[AM05] SZr2 (No. 194), tin incorporated on the zirconium sublattice, substitution level 1/16: density of states within about 0.4 eV of the Fermi level = 0.571 states/eV per atom
[DFT-r2SCAN] MoNNb (100) (No. 129), 9.2 Å slab: mean distance to the nearest neighbour = 2.110 Å, distance between the film's outermost nuclei = 7.731 Å, shortest distance between two atoms = 1.997 Å
[DFT-r2SCAN] strontium orthostannate (No. 138), manganese incorporated on the tin sublattice, substitution level 1/4: net spin moment of the cell = 3 μB, largest spin moment on one atom = 2.769 μB
[DFT-PBEsol] spinel Ge2N4Sn, neutral tin vacancy defect, 28-atom supercell, elemental reference states: formation energy = 7.49 eV
[r²SCAN+SOC] Pt3V2 (110) (No. 139), 7.6 Å slab: density of states within about 0.2 eV of the Fermi level = 1.106 states/eV per atom
[MACE-MPA-0+D3(BJ) (machine-learned potential)] Al2Ru (No. 139): formation energy = -0.73 eV/atom
[DFT-HSE06] Ge2HfTa2 (100) (No. 127), 10.4 Å slab (remark: doubtful: it includes the strain energy of another functional's geometry): surface energy = 2.48 J/m2
[SevenNet-0 (machine-learned potential)] Rh2Al3 (P-3m1): formation energy = -0.94 eV/atom